Calculated properties

1. GeSb2S4 (No. 160): rVV10 volumetric mass density 4.340 g/cm3, nearest-neighbor distance averaged over all atoms 2.689 Å, lattice parameter a 3.925 Å, c 38.23 Å, average S-site bond length (first coordination sphere) 2.766 Å
2. rock-salt PbSe (Fm-3m): DFT (PBEsol) incompressibility 54 GPa [experiment: bulk modulus = 47.7 GPa (cubic, from elastic constants)]
3. ordered Ga0.5Al0.5N (No. 156), (0001) plane strained biaxially by -1.5%: revPBE+D3(BJ) harmonic mean of the directional hole effective masses 0.679 m0
4. PtNi2GeSi2 (Pmm2): DFT-LDA (remark: doubtful: it includes the strain energy of another functional's geometry) enthalpy of formation -0.43 eV atom⁻¹
5. TiCoCuAl (No. 47): DFT (PBE) mean density of states in a window of roughly ±0.2 eV centred on EF 0.799 states/eV per atom, average Fermi velocity 3.211 10⁵ m/s
6. ordered CdSe0.5Te0.5 (No. 160), (0001) plane strained biaxially by +1.2%: PW91 computed direct band gap 0.172 eV
7. Re2S4Cl5 (No. 1): HSE06@PBE computed bandgap energy 1.91 eV
8. KSb2 (No. 12): r2SCAN meta-GGA average nearest-neighbor distance at the 11-coordinate K site 3.896 Å
9. Pt2Si3 (No. 194), (0001) plane strained biaxially by -2.25%, remaining dimensions unchanged: DFT (PBE) nearest-neighbor distance averaged over all atoms 2.441 Å, minimum distance from Pt to its nearest neighbors 2.400 Å, longest Pt–X distance (X = first-shell neighbor) 2.713 Å
10. Pd4Ni3 (R-3m), +1% biaxial strain in the (0001) plane: MACE-MPA-0 (machine-learned potential) strain energy Es 2.515 meV atom⁻¹, mean in-plane stress (negative in compression) 2.859 GPa
11. LiScS2 (No. 156), in the unit cell of LiAlS2: HSE03 computed bandgap energy 2.35 eV
12. PbSnS2 (No. 166): GW (G0W0@PBE) (remark: doubtful: the step to a band edge, which was taken from another method's bands, may not hold here) computed bandgap energy 0.00 eV [experiment: PbSnS2 (Pnma): optical gap = 1.05 eV]
13. HfTaSe4, 2D slab: DFT (PBE) lattice parameter a 3.620 Å, unit-cell edge length b 6.287 Å, nearest-neighbor distance averaged over all atoms 2.630 Å, vertical distance between the top and bottom atoms 3.263 Å, minimum distance from Se to its nearest neighbors 2.618 Å, longest Se–X distance (X = first-shell neighbor) 2.676 Å
14. SnHgSeTe (R3m): PBE+D3(BJ) volumetric mass density 6.688 g/cm3, nearest-neighbor distance averaged over all atoms 2.787 Å, lattice parameter a 4.352 Å, c 23.88 Å, average nearest-neighbor distance at the 4-coordinate Hg site 2.776 Å
15. Cu2GaScO4 (No. 164): SevenNet-0+D3(BJ) (machine-learned potential) (remark: without LO-TO splitting) highest phonon wavenumber at q = 0 (without LO–TO splitting) 723 cm-1
16. ordered RuCl1.5Br1.5 (No. 38): r2SCAN+rVV10 mean density of states in a window of roughly ±0.2 eV centred on EF 0.714 states/eV per atom
17. MnVPSb (No. 156), P = 2 GPa: DFT (PBEsol) average volume per atom 14.8 Å³/atom
18. GdEr3S5Se (No. 11): PBE+U lattice parameter a 11.09 Å, unit-cell edge length b 3.970 Å, c 11.30 Å, angle β between the conventional lattice vectors a and c 108.7 °
19. ordered InTe0.5S0.5 (No. 69): PET-MAD-S 1.6 (machine-learned potential) average volume per atom 29.9 Å³/atom
20. hafnium(IV) telluride, 2D slab: PBE+D3(BJ) (remark: without LO-TO splitting) highest phonon wavenumber at q = 0 (without LO–TO splitting) 182 cm-1
21. bismuth scandium oxide (No. 160), P = 5 GPa: HSEsol computed direct band gap 4.574 eV
22. YSc2Al3N6 (No. 12), (001) plane strained biaxially by +2%, remaining dimensions unchanged: r2SCAN meta-GGA average electron effective mass 0.40 m0
23. Ga3AlP3As (Cm), +3% biaxial strain in the (001) plane, other dimensions held: GFN1-xTB (tight binding) strain energy Es 18.27 meV atom⁻¹, mean in-plane stress (negative in compression) 4.061 GPa
24. Al2PAs (R3m): SevenNet-l3i5 (machine-learned potential) Hill shear modulus 35.63 GPa, Young's modulus (Voigt–Reuss–Hill average) 92.69 GPa, second-order elastic constant C11 137.1 GPa, second-order elastic constant C12 56.75 GPa, second-order elastic constant C13 43.53 GPa, second-order elastic constant C33 136.1 GPa